First-principles data

| Crystal | Space group | System | Method | Remark | Result |
|---|---|---|---|---|---|
| (101)-oriented alpha-cristobalite SiO2 with 4.9 Q3 Si-OH surface sites per nm² | - | band of the torsion of OH bonded to Mo (mixed with the bend of OH bonded to Mo; the higher in wavenumber of 2 such; one mode per cell) at the reacting site after the step O-MoCl3(OH)* + H2O → O-MoCl2(OH)2* + HCl (earlier: MoCl5 binds at O-H and loses Cl as HCl, then H2O replaces the grafted group's Cl with OH, releasing HCl), supercell cross-section 1.6 nm² | r²SCAN+rVV10 | the product may have lower forms; less sure, as it couples to atoms that were held | contribution of the assigned motion to the band 62 % |
| fluorinated (-111) surface of monoclinic HfO2 with 18.3 F atoms per nm² | - | surface Hf atom (bonded to 4 F and O, and to N of the adsorbate; 0.1 Å above the adsorbate-free surface's top heavy atom) beside intact adsorbed Hf(NEtMe)4, surface concentration Γ = 0.76 nm⁻² | r²SCAN ΔSCF on r²SCAN+rVV10 geometries | its lab check passed, but had no case like this; the surface is metastable, as it has a lower form; its calibration, in a metal, may not carry over; a bond of the surface opens; less sure, as electrons probably drifted into a level that the hole pulls down; less sure for a transition metal in a compound | Hf 4f7/2 core ionization energy (relative to the vacuum level of the surface with no adsorbate, calibrated using one experimental peak) 24.15 eV |
| InF3 surface with (01-12) orientation | - | ligand transfer F* + CCl4 → Cl* + CFCl3, which hands Cl to a top In atom (originally bonded to 6 F), 1.17 nm^2 surface supercell | RPBE//r²SCAN+rVV10 | r2SCAN+rVV10 missed its lab check on barriers; includes a rearrangement after desorption; the saddle may be that of another motion | maximum energy climb along the path through desorption, from any state to a later one 1.48 eV |
| an extra C atom in amorphous W4N | - | mean over cells, without zero-point energy | RPBE on rescaled r²SCAN geometries | not checked against measurements; a cell of the glass isn't fully settled; the settled glass's own saddles weren't calculated, which makes the barrier unsure; for H in metallic glasses such barriers are mostly above the measured ones; a learned potential made the glass | permeation activation energy E_perm per atom, with bulk diamond as carbon reference 1.49 eV |
| θ-alumina | - | H_i-N_O associate, charge -1, spin 1/2, on the O site with 3 Al at a mean 1.83 Å, about Cs symmetry, nucleus: O with 3 Al at 1.79 to 1.86 Å, 2.39 Å from the atom with the most spin, mean of 2 alike | HSE06 hybrid DFT | this charge is never the stable one | a_iso(¹⁷O) -68.8 MHz; ¹⁷O anisotropic HFCC A_aniso (A∥ = A_iso + 2A_aniso) -4.69 MHz; eQV_zz/h at the ¹⁷O nucleus 2.93 MHz; quadrupole asymmetry parameter 0.08; spin density integrated over the atom's Voronoi cell 0.037 electrons; spin-up minus spin-down s occupation in the atom's PAW sphere 0.007 electrons |
| clean Rh(111) surface | - | gain peak (mostly the symmetric C-H stretch of CH3 bonded to Al and Rh) in the infrared difference spectrum (after less before, reacting groups only, field normal to the surface, 20 cm-1 line width) of the step AlMe3 → AlMe2* + Me*, supercell cross-section 1.0 nm² | r²SCAN+rVV10 | not checked against measurements; the product may have lower forms | increase in infrared intensity per cell (equivalent single line of the same height) 4.3 km/mol |
| surface reaction SiH3CH3(ads) → SiH2CH3(ads) + H(ads) on Co/Si-terminated CoSi(100) initially covered with CH3 at 6.8 per nm² | - | cell cross-section 1.17 nm^2 | harmonic transition-state theory on optB88-vdW//rev-vdW-DF2 | the same calculation in rev-vdW-DF2 missed its lab check on clean surfaces' barriers; the layer rearranges into a higher form than its reference, and a lower one may exist | log10(kf/s⁻¹) at 200 °C 12.0; log10(kf/s⁻¹) at 300 °C 12.4; log10(kf/s⁻¹) at 400 °C 12.6; log₁₀(k_−1/s⁻¹), reverse step, per site with θ = 1 for each reacting adsorbate, T = 300 °C 11.1 |
| clean W(110) surface | - | band of the symmetric W-N stretch of N bonded to two C and two W (mixed with the motion of the slab's own bonds; one mode per cell) at the reacting site after the step SiMe3(NMe2) → SiMe3* + NMe2*, supercell cross-section 1.1 nm² | r²SCAN+rVV10 | the product may have lower forms | average length of the stretching bonds 2.213 Å; Cartesian interatomic force constant along the bond 4.8 eV/Å²; contribution of the assigned motion to the band 50 % |
| Zn2SnO4 (P4122) doped with 3.1×10^21 cm^-3 Mo on Zn sites (12.5% substitution) | - | neutral dopants periodically arranged on sites with 6-fold oxygen coordination, undoped lattice constants from r2SCAN, SOC omitted | r2SCAN meta-GGA | not checked against measurements | rigid-band EF − E_CBM of the pure host at equal electron concentration 1.912 eV; rigid-band density of states at the Fermi level of the undoped host at the same electron concentration 3.6e+21 per eV per cm³ |
| tungsten disilicide (WSi2) | I4/mmm, tetragonal | antimony hopping between interstitial positions | r2SCAN meta-GGA | - | transition-state antimony magnetic moment 0 Bohr magnetons; defect relaxation volume in the saddle-point configuration 35.9 Å³; minimum Sb-Si distance at the transition state 2.41 Å; minimum Sb-W distance at the transition state 2.64 Å |
| amorphous Ga2O3 | - | O atom (neighbours Ga at 1.81 Å (which has 4 O), Ga at 1.87 Å (5 O), Ga at 2.01 Å (5 O); 2.74 Å from the defect) at an O vacancy with one H 2.1 Å away (charge 0; as H on metal; the missing O was bonded to 2 Ga; the metals nearest to the vacant site are Ga at 1.2 Å, Ga at 2.2 Å, Ga at 3.2 Å, Ga at 3.5 Å and Ga at 3.5 Å) | LAK on r²SCAN geometries | not checked against measurements; a learned potential made the glass; this form is never the stable one in HSE06 | Fermi contact coupling A_iso of ¹⁷O -34.0 MHz; oxygen-17 principal hyperfine parameter A of smallest magnitude -27.3 MHz; ¹⁷O HFC tensor principal value of intermediate magnitude -27.8 MHz; principal ¹⁷O HFCC (largest in magnitude) -47.0 MHz |
| •N≡Si2Ga dangling bond with an added F, near the interface of Si3N4 on polar-face Al0.25Ga0.75N | - | a-Si3N4, 1.1 Å from interface 1 on metal-polar Al0.25Ga0.75N(0001) | TASK | one site in one model; shallow levels aren't counted; a lower structure may be missing; the passivant doesn't stay bonded at the defect; the defect moves or rebonds away from this site; the carrier is trapped on other atoms nearby | thermodynamically stable charge state for EF at the Al0.25Ga0.75N valence band maximum 1 e; q(EF = E_CBM), Al0.25Ga0.75N -2 e |
| 4H-silicon carbide | - | N_C-N_C associate, minimum-energy configuration at every charge state | HSE06 hybrid DFT | not checked against measurements | formation energy change ΔE_form of the defect in charge state 0 for a -1.5% hydrostatic change in cell volume -20 meV; formation energy change ΔE_form of the defect in charge state 0 for a +1.5% hydrostatic change in cell volume 12 meV; formation energy at -2% (001) biaxial strain relative to the unstrained crystal, q = 0 30 meV; formation enthalpy change of the defect in charge state 0 with uniaxial loading along [100] to -1% strain, preferred orientation -52 meV |
| pristine monoclinic ZrO2(-111) | - | top Zr atom (originally bonded to 6 O) carrying 3 CF3COO (the surface has 3 H on its O atoms), 1.33 nm^2 surface supercell | r²SCAN+rVV10 | a state may be metastable | outward atomic displacement of Zr 0.03 Å |
| Ga–O bond cleavage in the gallium silicate cluster model Ga(OH)2(H2O)–OSi(OH)3 by aqueous H2O2 with the reagent's O–O bond left intact | - | extra explicit waters: 3, etchant: 1 M, path: new group binds to the metal first | LC-ωPBE-D3(BJ)/SMD//B3LYP-D4 | this method missed its lab check; the change with temperature is unreliable; the metal has fewer neighbors than in many solids, so may react far more easily than its film; the metal may hold too few waters; ωB97M-V's barriers on metals are below measured ones; forms with a further bridge, which can be much lower, were left out | base-10 logarithm of the per-bond Eyring rate in s⁻¹ at 80 °C and an etchant concentration of 1 mol L⁻¹ 4.1 |
| monoclinic zirconia | - | F_O-F_O associate, charge +1, spin 1/2, on the O site with 3 Zr at a mean 2.09 Å and the O site with 3 Zr at a mean 2.09 Å, about C1 symmetry, nucleus: Zr with 7 O at 2.05 to 2.25 Å, 3.34 Å from the atom with the most spin | HSE06 hybrid DFT | - | spin density integrated over the atom's Voronoi cell 0.030 electrons; spin-up minus spin-down s occupation in the atom's PAW sphere 0.004 electrons; d-orbital spin population in the atom's PAW sphere 0.023 electrons |
| additional O atom in a-TaC | - | energetically most favourable site in one cell, with tantalum neighbours 2.02, 2.02 and 2.06 Å away, ZPVE omitted | PBEsol on rescaled r²SCAN geometries | not checked against measurements; a site's energy may be too low, if the glass itself settled; a most stable site has a host atom moved to another place, and a lower one may have been missed; a learned potential made the glass | solution energy per atom at the most stable site relative to triplet O2 gas -3.94 eV |
| three-coordinated Si defect (2 × Si, 1 × O neighbors) near the interface of Si(001) with Al2O3 | - | 0.6 Å into the Si from interface 1, the upper (001) face of Si against Al2O3, total charge 0, reaction: among the atoms of Si-H + HCl, a step that breaks Si-H and O-H and forms Si-Cl, Al-O and H-H | r2SCAN meta-GGA | one path at one site in one model; the products have a lower arrangement; not checked against measurements | reaction energy ΔEr (EFS − EIS) 0.44 eV |
| surface reaction HCHO* → CH2* + O* over Ru(0001) at a Me-amd coverage of 3.1 per nm² | - | 1.59 nm² cell, Me-amd: N,N'-dimethylacetamidinate | harmonic transition-state theory on RPBE//rev-vdW-DF2 | - | log10(kf/s⁻¹) at 200 °C 1.3; log10(kf/s⁻¹) at 300 °C 3.4; log10(kf/s⁻¹) at 400 °C 4.9; log₁₀(k_−1/s⁻¹), reverse step, per site with θ = 1 for each reacting adsorbate, T = 300 °C -6.2 |
| amorphous gallium zinc oxide with an atomic Ga:Zn ratio of 2:1 | - | Ga atom (bonded to 4 O; 2.54 Å from the defect) at interstitial H (charge -1; as H on metal; nearest metals Ga at 1.6 Å, Ga at 2.5 Å, Zn at 2.6 Å, Ga at 2.9 Å and Ga at 3.1 Å) | HSE06 on r²SCAN geometries | such values missed their lab check; a learned potential made the glass; usually not the lowest form at this charge | ⁷¹Ga quadrupole coupling constant (C_Q) -15.6 MHz |
| adlayer of Cp on Al/Cu-terminated θ-CuAl2(101) | - | cell cross-section 1.88 nm^2 | r²SCAN+rVV10//rev-vdW-DF2 | not checked against measurements; the surface itself rearranges | E_f per adsorbate at 3.7 nm⁻² (average, referenced to CH4(g) and H2(g)) 6.11 eV |
| (2×1) reconstruction of clean Si(001) | - | band of the Ge-H stretch of GeH3 bonded to Si (the higher in wavenumber of 2 such; one mode per cell) at the reacting site after the step GeH4(g) → GeH3* + H* (at the two atoms of one dimer (bare Si and bare Sn)), supercell cross-section 2.4 nm² | rev-vdW-DF2 | the product may have lower forms | harmonic vibrational wavenumber ν̃ 2058 1/cm |
| decomposition of surface-bound SiH3Cl to surface-bound SiH2Cl and H on Si-terminated PtSi(011) (b < a < c) bearing an Cl precoverage of 6.3 per nm² | - | cell cross-section 1.58 nm^2 | harmonic transition-state theory on r²SCAN+rVV10//rev-vdW-DF2 | the same calculation in rev-vdW-DF2 missed its lab check on clean surfaces' barriers; the surface itself rearranges | log₁₀(k_−1/s⁻¹), reverse step, per site with θ = 1 for each reacting adsorbate, T = 300 °C 5.9 |
| InAs (F-43m) with Al on 3.12% of the In sites (5.6×10²⁰ cm⁻³) | - | periodic array of neutral dopants, at the undoped r2SCAN+rVV10 lattice, no spin-orbit coupling | r2SCAN meta-GGA | not checked against measurements | ΔEV on doping (host-core aligned) -0.021 eV; band-unfolding weight of the VBM state 99 %; Al character of the VBM 0.3 %; change in CBM energy due to doping, with the host atom cores as reference 0.011 eV; spectral weight retained by the conduction band edge 100 %; Al character of the CBM 1.0 % |
| the reaction Co(EtCp)2* → Co(EtCp)* + (EtCp)* on Si-terminated CoSi2(111) precovered with 6.1 Co per nm² | - | 1.49 nm² cell | harmonic transition-state theory on rev-vdW-DF2 | this method missed its lab check on clean surfaces' barriers; the path may rise further; only an estimate, as no saddle converged; may be too fast, as any rise to the separated fragments isn't counted | log10(kf/s⁻¹) at 200 °C -0.6; log10(kf/s⁻¹) at 300 °C 1.8; log10(kf/s⁻¹) at 400 °C 3.4; base-10 logarithm of the reactive sticking coefficient at 300 °C -0.2 |
| an adatom of Li on free-standing monolayer 1T-HfS2 | - | - | dielectric-dependent range-separated hybrid r²SCAN | a shallow level, mostly set by the cell's size; depends on the cell's size; such values missed their lab check | transition level ε(0/1+) measured from the VBM 2.39 eV; donor ionization energy (0/1+) 0.67 eV; charge-state transition energy E(+1/0) on the absolute vacuum scale -5.11 eV |
| solid Ni3(hfac)6 | - | type: molecular crystal, space group: P21/c, Z (primitive): 4, model: ordered (actual crystal disordered) | rev-vdW-DF2 | - | d_avg(Ni–O) 2.039 Å; shortest intermolecular F···H distance 2.41 Å; shortest intermolecular F···C distance 3.02 Å; minimum intermolecular F–F distance 2.75 Å; shortest intermolecular Ni···F distance 3.72 Å |
| perovskite SrZrO3 with 2 Y for Sr and 1 Sr vacancy in 8 formula units | - | lowest arrangement found, stress-free, space group Pm, pseudocubic axes a ≤ b ≤ c | DFT-LDA | the same calculation in r2SCAN+rVV10 missed its lab check | frequency of the soft mode polarized along a 87 1/cm; soft-mode frequency ωs in the b direction 120 1/cm; soft TO mode frequency for E ∥ c 241 1/cm; proportion of the ionic dielectric response along a arising from the soft phonon 0.21; ratio of the soft-mode dielectric strength to the ionic permittivity along b 0.11; relative contribution of the soft mode to the lattice dielectric constant along c 0.13 |
| a Ga dangling bond (backed by three N) with added NH2 near the interface of HfO2 on GaN(0001) | - | 0.7 Å into the GaN from interface 1, the Ga face, (0001), of GaN against HfO2 | TASK | one site in one model; shallow levels aren't counted; a lower structure may be missing; the passivant also bonds to other atoms; its depth differs with its charge | thermodynamically stable charge state for EF at the GaN valence band maximum 2 e; q(EF = E_CBM), GaN 0.00 e |
| β-Si3N4 | P63/m | Se on N's site, charge +2, spin 1/2, on the N site with 3 Si at a mean 1.73 Å, about C3h symmetry, nucleus: Si with 4 N at 1.72 to 1.74 Å, 4.4 Å from the atom with the most spin, mean of 6 alike | DD-PBE0 on HSE06 geometries | - | spin density integrated over the atom's Voronoi cell 0.000 electrons |
| bare Al(111) | - | reaction H2 → H* + H* (dissociative adsorption), 1.10 nm² cell | RPBE//r²SCAN+rVV10 | not checked against measurements | adsorption energy before reaction (negative if bound) 0.01 eV; energy of reaction, from isolated reactants to product 0.67 eV |
| amorphous In-Ga-Zn oxide (In:Ga:Zn = 2:1:3) | - | O atom (neighbours Ga at 1.87 Å (which has 4 O), Zn at 2.03 Å (4 O), In at 2.06 Å (3 O), Zn at 2.17 Å (4 O); 3.27 Å from the defect) at an O vacancy (charge +2; the missing O was bonded to 2 In and 2 Zn; nearest metals In at 2.4 Å, In at 2.4 Å, Zn at 2.6 Å, Zn at 3.4 Å and Zn at 3.5 Å) | LAK with a full core hole on r²SCAN geometries | such values missed their lab check; a learned potential made the glass | oxygen K-edge absorption threshold shift ΔE relative to the same atom in the absence of the defect -1.30 eV; O K-edge absorption centroid shift relative to the same atom without the defect 0.11 eV |